First-principles data

We ran ωB97M-V with measured sublimation enthalpies and rev-vdW-DF2's formation energy of the solid on MoF5(g) + 13/4 SiH3N(CH3)2(g) → MoSi2(s) + 5/4 SiF4(g) + 13/4 CH3NCH2(g) + 13/2 H2(g) (remark: this method missed its lab check) and found that its reaction enthalpy ΔH at T = 298 K is -4.43 eV.

When the aqueous conversion of [Ta(C6H4O2)2(OH)(H2O)2] (pentagonal bipyramidal, singlet, ligand bound by 4 phenolic O) to [Ta(C6H4O2)2(OH)(H2O)] (octahedral, singlet, ligand bound by 4 phenolic O) (balanced by liquid water; ligand, in any protonation state: catecholate) is calculated with r²SCAN-D4/SMD//B3LYP-D4 with no outer waters (remark: not checked against measurements), the standard Gibbs free energy change at 25 °C is -3.2 kJ mol⁻¹.

When the gas-phase ion-pair formation e⁻ + SiHBr2 → SiHBr⁺ + Br⁻ + e⁻ is calculated with ωB97M-V//ωB97X-D3(BJ) (remark: not checked against measurements), the thermochemical reaction threshold ΔE(0 K) is 8.25 eV.

When reacted CF2 (turned into CHF2 (with H from the slab, on Si)) on 4H-SiC(0001) surface with each topmost Si atom capped by one H atom (θ = 1.02 nm⁻²) is calculated with r²SCAN on r²SCAN+rVV10 geometries (remark: other products may be lower), the adsorption-induced vacuum level shift ΔE_vac (relative to the surface without adsorbate) is 0.21 eV.